SrCuMnGe2 [I-4m2] / MACE-MPA-0 (machine-learned potential) / lowest zone-center optical phonon frequency (negative if imaginary): 79.54 cm⁻¹
ordered SnSe0.5Te0.5, sheet / LDA (remark: doubtful) / average electron effective mass: 0.15 m_e
monoclinic Ta2MoS5Se [Cm, monoclinic] / r2SCAN-L (remark: doubtful: it includes the strain energy of another functional's geometry) / formation energy from the elements: -1.1 eV per atom
hexagonal YPt3B2 [P6/mmm, hexagonal] / BEEF-vdW / formation energy from the elements: -0.5 eV per atom
orthorhombic HfPtO4 [Cmmm, orthorhombic], initial space group P2/m / SevenNet-0+D3(BJ) (machine-learned potential) / formation energy from the elements: -2.0 eV per atom
tetragonal BaMgBi2 [I4/mmm, tetragonal] / SevenNet-0 (machine-learned potential) / atomic volume: 36 A^3/atom
tetragonal CoAu5 [P4/mmm, tetragonal], ε_biax = -0.75% in the (001) plane / PBEsol+DMFT / calculated band gap Eg: 0.0 eV
monoclinic C10H10F6IN2P [C2/m, monoclinic] / r2SCAN+D4 (remark: doubtful) / average electron effective mass: 2.48 m_e